Simulation summary

With PBEsol ΔSCF on r²SCAN+rVV10 geometries, we obtain for a Zn atom (bonded to 2 Cl, and to 2 O of the surface) of intact adsorbed ZnCl2 on pristine surface of amorphous InGaZnO₄ (coverage 0.86 per nm²) (remark: its lab check passed, but had no case like this; one small patch, and a learned potential made the glass; its calibration, in a metal, may not carry over) a core-level Zn 2p3/2 binding energy (from the vacuum level of the adsorbate-free surface, calibrated to one measured line) of 1028.18 eV.